- SnAl3Ga2Sr5 [#187], silicon incorporated on the gallium sublattice, 1 in 6: PBEsol substitution energy E_sub -0.1 eV
- MgHgS2 [Pna21], (010) surface, 8.1 Å film: PET-OMat-S (machine-learned potential) surface formation energy 0.3 J m-2
- MoKCs2BrCl5 [#107]: revTPSS magnetic moment per atom 0.1 μB/atom
- Ga5Co6Fe (010) surface [#65], 6.0 Å film: PBEsol magnetic moment per atom 0.5 μB/atom
- Ta2VMo3 [P4/mmm], (101) surface, 6.0 Å film: HSE06 E_vac − EF 3.7 eV
- Al5Cu2Ni2Co [#99]: r²SCAN a-axis lattice constant 2.884 angstrom, lattice constant c 14.60 angstrom
- Be3Li6SiGe2 [#44]: SevenNet-l3i5 (machine-learned potential) transverse sound velocity vt of the polycrystalline aggregate 3.346 km/s, Debye temperature from elastic constants 481.4 K
- TiZr2HfO8 (010) surface [#44], 10.1 Å film: r²SCAN (remark: doubtful: a label or description may not fit the structure that was computed) ionization potential 7.5 eV